Computed values

Task: estimate the RPBE result for rhombohedral CIn2Te (R-3m, no. 166) (at 0.5 GPa).
Answer: density of electronic states g(E) within roughly 0.2 eV on either side of the Fermi level 0.327 states/eV per atom and mean Fermi velocity ⟨vF⟩ 8.086 10⁵ m/s

Q: What does GGA-PBE give for rhombohedral AgInLi4Sn2 (R-3m, no. 166) (+0.75% uniaxial strain along [11-20])?
A: The average lateral strain is -0.204 %.

Q: What does GGA-PBEsol give for tetragonal thallium metaphosphate (TlPO3) (P-421c, no. 114) (-1% uniaxial strain along [001])?
A: The calculated minimum vertical band gap is 3.399 eV.

Task: estimate the rev-vdW-DF2 result for rhombohedral C4GeSi3Sn2 (R3m, no. 160) (at 3 GPa).
Answer: density of electronic states g(E) within roughly 0.2 eV on either side of the Fermi level 0.192 states/eV per atom

Task: estimate the GGA-PBEsol result for orthorhombic GeNiRuSi (Pmn21, no. 31).
Answer: volume 13.3 Å³ per atom

Q: What does GGA-PBE give for trigonal lithium aluminum disulfide (LiAlS2) (P3m1, no. 156)?
A: The elastic constant C33 is 53.80 GPa, the elastic constant C44 is 12.55 GPa, the Voigt-Reuss-Hill Poisson ratio ν_VRH is 0.295, the isotropic aggregate VP is 5.621 km s⁻¹, the isotropic aggregate VS is 3.031 km s⁻¹ and the Debye temperature from elastic constants is 369.9 K.

Q: What does GGA-PBE give for trigonal MnSeTeZn (P3m1, no. 156) (remark: not the ground state)?
A: The volume is 21.9 Å³ per atom.

Task: estimate the GGA-PBEsol result for rock-salt sodium chloride (Fm-3m, no. 225).
Answer: CBM effective mass 0.39 m_e

Task: estimate the revPBE result for alpha-quartz silica (P3221, no. 154) (-2% biaxial strain in the (0001) plane).
Answer: E_strained − E_unstrained 2.434 meV/atom and direction-averaged in-plane stress σip (positive for tension) -1.540 GPa

Q: What does MACE-MPA-0 (machine-learned potential) give for monoclinic As2In4PSb (Pm, no. 6) (-1% uniaxial strain along [010])?
A: The E_strained − E_unstrained is 0.515 meV/atom and the σ_uniaxial (tensile > 0) is -0.550 GPa.

Task: estimate the PET-OMat-S+D3(BJ) (machine-learned potential) result for hexagonal ordered GaSe0.5S0.5 (P-6m2, no. 187).
Answer: volume 23.0 Å³ per atom

Task: estimate the rev-vdW-DF2 result for tetragonal LiO2Sb (P4mm, no. 99) (-0.8% uniaxial strain along [110]).
Answer: volume 14.7 Å³ per atom